First-principles data

AgAu2GeS4 [I222, #23] was studied in r²SCAN+rVV10, where its shortest Ge–S distance equals 2.24 Å, its shortest Au–S distance equals 2.33 Å and its shortest Ag–S distance equals 2.55 Å.
VNi3Al2 [P4/mmm, #123] was studied in DFT (r2SCAN), where its shortest Ni–Al distance equals 2.46 Å and its shortest V–Ni distance equals 2.56 Å.
Within r²SCAN+rVV10, Sr2S [P4/nmm, #129] is found to have a shortest Sr–S distance of 2.98 Å.
Ta2PtSe2S4 [C2/m] was studied in r²SCAN+rVV10, where its shortest Pt–S distance equals 2.33 Å, its shortest Pt–Se distance equals 2.46 Å and its shortest Ta–S distance equals 2.48 Å.
Within r²SCAN+rVV10, Y3ZnC3 [Pmma, #51] is found to have a NN C–C separation of 1.31 Å, a shortest Zn–C distance of 2.05 Å and a shortest Y–C distance of 2.36 Å.
Ca4Te3 [R-3m, #166] was studied in r²SCAN+rVV10, where its shortest Ca–Te distance equals 3.15 Å.
Within DFT (r2SCAN), sodalite-type Ca4Al6O13 is found to have a shortest Al–O distance of 1.75 Å and a shortest Ca–O distance of 2.26 Å.
Within DFT (r2SCAN), TaVO5 [P4/n, #85] is found to have a shortest V–O distance of 1.71 Å and a shortest Ta–O distance of 1.82 Å.